At the r²SCAN+rVV10 level, an unsupported 8-cation-layer (101) slab cleaved from ferroelectric o-ZrO2 (Pca21) (P ∥ c, 1 HF(ads) per face, 37 Å² cell) (remark: not checked against measurements; it may have no barrier to the lower form; only metastable) shows a cation layer 1 effective coordination number (layers numbered from the +P face) of 5.8, a cation layer 2 effective coordination number (layers numbered from the +P face) of 6.2, a cation layer 3 effective coordination number (layers numbered from the +P face) of 6.5, a cation layer 4 effective coordination number (layers numbered from the +P face) of 6.4, a cation layer 5 effective coordination number (layers numbered from the +P face) of 6.4 and a cation layer 6 effective coordination number (layers numbered from the +P face) of 6.5.